RuCl2(CO)3 adsorbed on Ru(0001) precovered with 3.9 Cl per nm², 1.02 nm² cell / optB88-vdW//rev-vdW-DF2 (remark: the same calculation in rev-vdW-DF2 missed its lab check on clean surfaces; the layer rearranges into a higher form than its reference, and a lower one may exist; an adsorbed state may be short-lived; it may split as it lands) / adsorption energy penalty vs. the clean surface (positive = weaker binding) 0.74 eV
MoOF<sub>4</sub> on NH-precovered Mo(110) (10.7 NH/nm²), 1.12 nm² cell / RPBE//rev-vdW-DF2 (remark: the same calculation in rev-vdW-DF2 missed its lab check on clean surfaces; it may split as it lands) / adsorption energy penalty vs. the clean surface (positive = weaker binding) 1.30 eV
IrCl(CO)<sub>3</sub> on NH-precovered Ir(111) (5.8 NH/nm²), 1.03 nm² cell / rev-vdW-DF2 (remark: this method missed its lab check on clean surfaces; a bond is so stretched that an adsorbate may be little more than its pieces; the layer rearranges into a higher form than its reference, and a lower one may exist; it may split as it lands) / adsorption energy penalty vs. the clean surface (positive = weaker binding) 0.50 eV
BH<sub>3</sub> on acac-precovered Rh(211) (1.7 acac/nm²), 1.78 nm² cell, acac: acetylacetonate / r2SCAN+rVV10//rev-vdW-DF2 (remark: the same calculation in rev-vdW-DF2 missed its lab check on clean surfaces; the slab's lower magnetic state isn't used; the clean surface's cell may differ in width) / adsorption energy penalty vs. the clean surface (positive = weaker binding) 0.04 eV
adsorbed SiH<sub>3</sub>Cl on Me-amd-precovered (1.9 nm⁻²) Ni/Si-terminated NiSi(111), 1.54 nm² cell, Me-amd: N,N'-dimethylacetamidinate / RPBE//rev-vdW-DF2 (remark: the same calculation in rev-vdW-DF2 missed its lab check on clean surfaces; an adsorbed state may be short-lived; the search may have missed a lower arrangement of the layer; the clean surface's cell may differ in width) / adsorption energy penalty vs. the clean surface (positive = weaker binding) -0.21 eV
SiH<sub>3</sub>SiH<sub>2</sub>SiH<sub>2</sub> adsorbate on Si-terminated CoSi<sub>2</sub>(111) bearing 9.0 Cl atoms nm⁻², 1.12 nm² cell / r2SCAN+rVV10//rev-vdW-DF2 (remark: the same calculation in rev-vdW-DF2 missed its lab check on clean surfaces; the surface itself rearranges; the layer rearranges into a higher form than its reference, and a lower one may exist; a pose with a barely broken bond is lower; an adsorbed state may be short-lived; may include a further rebuilding of the surface; the clean surface was searched harder than the layer) / adsorption energy penalty vs. the clean surface (positive = weaker binding) 1.72 eV